According to PBEsol, ordered Sr0.5Ca0.5AgCuSi2 [C222, no. 21] has a bulk modulus of 92 GPa.
According to LDA, BeCN2 [I-4m2, no. 119] has a bulk modulus of 133 GPa.
At the PBEsol level, ordered Mg0.5Cd0.25Zn0.25Te [Cm, no. 8] shows a bulk modulus of 40 GPa.
According to PBEsol, Zr2TeS [Pmc21] has a bulk modulus of 89 GPa.
According to MACE-MPA-0 (machine-learned potential), ordered AgBSe0.5Te1.5 [C2, no. 5] has a bulk modulus of 50 GPa.
At the r²SCAN level, Ru3RhAu4 [C222, no. 21] shows a bulk modulus of 230 GPa.
At the HSE06 level, SrRhSi [P4/nmm, no. 129] shows a bulk modulus of 40 GPa.
According to MACE-MPA-0 (machine-learned potential), Ba2TiNbO6 [Fm-3m, no. 225] has a bulk modulus of 156 GPa.
At the Stillinger-Weber (force field) level, ordered CdS0.5Se0.25Te0.25 [I-42m, no. 121] shows a bulk modulus of 54 GPa.
According to PET-MAD-S 1.6 (machine-learned potential), In2Ga4PAs5 [Pmm2, no. 25] has a bulk modulus of 62 GPa.
According to MACE-MPA-0 (machine-learned potential), LuScNb2O8 [Cm, no. 8] has a bulk modulus of 132 GPa.
At the PBEsol level, Ca2Pt3Au [R-3m, no. 166] shows a bulk modulus of 137 GPa.